We ran r²SCAN+rVV10 on 2H-NbSe2 (space group P63/mmc) (+4.5% biaxial strain in the (0001) plane, other dimensions held) and found that its density of states within about 0.2 eV of the Fermi level is 1.089 states/eV per atom, its energy relative to the unstrained cell is 52.17 meV/atom and its mean in-plane stress, positive in tension is 7.439 GPa.

When Cs3PS3 (space group R3m) is calculated with BLYP (remark: doubtful: it relaxed to a cell whose proportions differ from the given one's by over 8%), the elastic constant C44 is 0.22 GPa.